Simulation summary

[r2SCAN+rVV10] SrCo2Zn3 (P6/mmm, no. 191), neutral Sr vacancy (VSr), periodic cell with 36 atoms: calculated ε(lowest unoccupied) − ε(highest occupied) = 0.000 eV
[HSE] Pt4NiCuAl9 (Cm, no. 8), neutral Pt vacancy (VPt) (site 1 of 4), 45-atom supercell, referenced to the pure elements (remark: doubtful: it includes the strain energy of another functional's geometry): formation enthalpy = 2.25 eV
[PET-OMat-S (machine-learned potential)] CsTlZn2Sb2 (P-3m1), (11-20) surface, 4.5 Å film: surface energy = 0.23 J/m²
[HSE] Ag8In2Sn (P-1, no. 2), neutral In vacancy (VIn), periodic cell with 33 atoms: D(E) averaged from about 0.4 eV below to about 0.4 eV above E_F = 0.247 states/eV per atom
[GGA-PBEsol] CrMnIrSi (F-43m, no. 216) (remark: doubtful): D(E) averaged from about 0.2 eV below to about 0.2 eV above E_F = 0.283 states/eV per atom, Fermi velocity averaged over the Fermi surface = 2.324 10⁵ m/s, spin polarization P close to the Fermi level = 90.92 %, G_VRH = 106.7 GPa, E_VRH = 279.0 GPa, C11 = 342.7 GPa
[r2SCAN+SOC] Hf2Ta3VC6 (C2/m, no. 12), (100) slab, 9.4 Å thin film (remark: doubtful: it includes the strain energy of another functional's geometry): surface energy = 3.67 J/m²
[SOGGA] InAl4PAs4 (Imm2, no. 44), Mg substitutional on Al (MgAl) (site 2 of 4), 1 in every 20 substituted (remark: doubtful: it includes the strain energy of another functional's geometry): substitution energy = 0.79 eV
[GGA-PBEsol] TiRu3Al2 (Cmmm): calculated energy band gap = 0.00 eV
[r2SCAN+D3(BJ)] Y2Sc5InN8 (R3m), C substituting for N (site 3 of 8), 1 in 24: cell spin magnetic moment = 1 μ_B, maximum local spin moment = 0.558 μ_B
[GGA-PBEsol] ZnAs2 (P43212, no. 96), (001) slab, 19.3 Å thin film: electron affinity = 3.69 eV
[PET-OMat-S (machine-learned potential)] Mg2Cd2Hg4Te7Se (I4mm, no. 107) (remark: doubtful: the cell and its end members may not have kept one structure): enthalpy of mixing ΔH_mix from the P4mm end members MgCdHg2Te4 and MgCdHg2Se4 = 12.78 meV per atom
[HSE] InAl4N5 (Imm2, no. 44), neutral N vacancy (VN) (next to 3 Al and 1 In), periodic cell with 50 atoms: average nearest-neighbor outward relaxation at the defect site = -0.010 Å, largest displacement of a host atom = 0.228 Å
[r2SCAN+rVV10] Pb2PdCl6 (P21/c, no. 14), (001) slab, 12.1 Å thin film: electron affinity = 4.81 eV
[PET-OMAD-S (machine-learned potential)] Be2SnSiP4 (I-4, no. 82), Ga substitutional on Si (GaSi), 1 in every 5 substituted: substitution energy = 0.31 eV
[DD-r2SCANH] InAlSe3 (Cmc21), neutral Se-on-Al antisite, 30-atom cell: calculated maximum bandgap in the neighbourhood of the Fermi energy = 1.305 eV, calculated ε(lowest unoccupied) − ε(highest occupied) = 1.305 eV, cell spin magnetic moment = 1 μ_B, maximum local spin moment = 0.353 μ_B
[r²SCAN] MgHf2O5 (Cmcm, no. 63), (001) slab, 15.5 Å thin film: surface energy = 1.93 J/m²